Computed values

BiAu<sub>2</sub>Sr<sub>2</sub> (Immm) was studied in DFT-HSE06, where its density of states within about 0.2 eV of the Fermi level equals 0.362 states/eV per atom.

CoPtPd2 (Pmmm) was studied in DFT-HSE06, where its density of states within about 0.2 eV of the Fermi level equals 0.455 states/eV per atom, its spin polarisation near the Fermi level equals -43.10 %, its shear modulus (Hill average) equals 58.22 GPa, its Young's modulus (Hill average) equals 157.8 GPa, its largest spin moment on one atom equals 2.548 μB and its Poisson's ratio (Hill average) equals 0.355.

Ni<sub>2</sub>CoNb<sub>3</sub>Si<sub>3</sub> (P3m1) was studied in DFT-r2SCAN (remark: doubtful: the average over energy may be far from the value at the Fermi level itself, and can even change the other way), where its density of states within about 0.2 eV of the Fermi level equals 0.473 states/eV per atom.

Within DFT-PBEsol, AlGaNi<sub>2</sub>CoFeHf<sub>2</sub> (Pmm2) (constrained to the Ti<sub>2</sub>FeCoNi<sub>2</sub>GaAl lattice) is found to have a density of states within about 0.2 eV of the Fermi level of 0.691 states/eV per atom, a spin polarisation near the Fermi level of 0.75 % and a largest spin moment on one atom of 0.114 μB.

Within optB86b-vdW, TaNi2Al5 (I4/mmm) (at 6 GPa) is found to have a density of states within about 0.2 eV of the Fermi level of 0.282 states/eV per atom.

Within AM05, Rh<sub>3</sub>CaGe<sub>2</sub> (P6/mmm) (remark: doubtful: the k-mesh, or the interpolation on it, may be too coarse) is found to have a density of states within about 0.2 eV of the Fermi level of 0.325 states/eV per atom.

Within PBEsol+SOC, Re3Fe (P63/mmc) is found to have a density of states within about 0.2 eV of the Fermi level of 1.010 states/eV per atom and a largest orbital moment on one atom, in size of 0.069 μB.

Within DFT-PBEsol, GaAu<sub>4</sub>Ba<sub>2</sub>Ge<sub>3</sub> (P-4m2) is found to have a density of states within about 0.2 eV of the Fermi level of 0.479 states/eV per atom.

InCu<sub>6</sub>La<sub>2</sub> (P-3m1) (constrained to the La<sub>2</sub>Cu<sub>6</sub>Al lattice) was studied in DFT-PBEsol, where its density of states within about 0.2 eV of the Fermi level equals 0.524 states/eV per atom.

ordered NbS<sub>0.5</sub>Se<sub>1.5</sub> (P3m1) was studied in r2SCAN+rVV10, where its density of states within about 0.2 eV of the Fermi level equals 0.926 states/eV per atom.

Within TM, Ti2CoNiSi2 (R3m) (+2% biaxial strain in the (0001) plane) (remark: doubtful: the average over energy may be far from the value at the Fermi level itself, and can even change the other way) is found to have a density of states within about 0.2 eV of the Fermi level of 0.689 states/eV per atom.

CaSc2Pt3 (P4/mmm) (-3% uniaxial strain along [001]) was studied in DFT-r2SCAN, where its density of states within about 0.2 eV of the Fermi level equals 0.526 states/eV per atom, its energy relative to the unstrained cell equals 6.013 meV/atom and its uniaxial stress, positive in tension equals -3.678 GPa.

Within DFT-r2SCAN, FeZrC<sub>2</sub> (P4/nmm) (remark: doubtful: a missing or small moment may come from starting with too little spin, or none) is found to have a density of states within about 0.2 eV of the Fermi level of 0.373 states/eV per atom.

Within DFT-r2SCAN, Co<sub>2</sub>Fe<sub>3</sub> (P-3m1) (biaxially strained by -4.5% in the (0001) plane, cell otherwise fixed) is found to have a density of states within about 0.2 eV of the Fermi level of 0.318 states/eV per atom, a spin polarisation near the Fermi level of -46.24 % and a largest spin moment on one atom of 2.906 μB.

infinite-layer CuSrO<sub>2</sub> was studied in MN15-L, where its density of states within about 0.2 eV of the Fermi level equals 0.165 states/eV per atom and its mean Fermi velocity equals 7.280 10⁵ m/s.

Within DFT-r2SCAN, Cr<sub>2</sub>Sr<sub>2</sub>O<sub>5</sub> (Pmmm) (constrained to the Sr<sub>2</sub>Ti<sub>2</sub>O<sub>5</sub> lattice) is found to have a density of states within about 0.2 eV of the Fermi level of 0.572 states/eV per atom, a spin polarisation near the Fermi level of 100 % and a largest spin moment on one atom of 2.515 μB.

Within r2SCAN+rVV10, Ga<sub>4</sub>NiCo<sub>2</sub>Y (R-3m) ([0001] axis strained uniaxially by -1.5%) is found to have a density of states within about 0.2 eV of the Fermi level of 0.523 states/eV per atom, an energy relative to the unstrained cell of 1.615 meV/atom and a uniaxial stress, positive in tension of -2.366 GPa.

Within vdW-DF2, Ag<sub>6</sub>SrAs<sub>2</sub> (P4/mmm) (under 6 GPa pressure) is found to have a density of states within about 0.2 eV of the Fermi level of 0.318 states/eV per atom.

Within vdW-DF-cx, Au<sub>3</sub>Pd<sub>2</sub>La<sub>2</sub> (C2/m) (biaxial ε<sub>∥</sub> = -0.75%, (010) plane) is found to have a density of states within about 0.2 eV of the Fermi level of 0.447 states/eV per atom.

Al<sub>6</sub>CuPtIr (P4mm) was studied in rSCAN, where its density of states within about 0.2 eV of the Fermi level equals 0.397 states/eV per atom.

CrCu<sub>2</sub>Cs<sub>2</sub>Te<sub>4</sub> (C2/m) was studied in r2SCAN+rVV10, where its density of states within about 0.2 eV of the Fermi level equals 0.339 states/eV per atom, its spin polarisation near the Fermi level equals 10.06 % and its largest spin moment on one atom equals 3.349 μB.

Within GAM, titanium monoselenide (Pnma) (biaxial ε<sub>∥</sub> = -2.4%, (001) plane) is found to have a density of states within about 0.2 eV of the Fermi level of 0.496 states/eV per atom, an energy relative to the unstrained cell of 12.90 meV/atom and a mean in-plane stress, positive in tension of -4.424 GPa.

TaHf<sub>2</sub>Si<sub>2</sub>Ge (Cmmm) was studied in HLE17, where its density of states within about 0.2 eV of the Fermi level equals 0.490 states/eV per atom.

Within DFT-PBEsol, GaZnMg (P6<sub>3</sub>/mmc) is found to have a density of states within about 0.2 eV of the Fermi level of 0.333 states/eV per atom.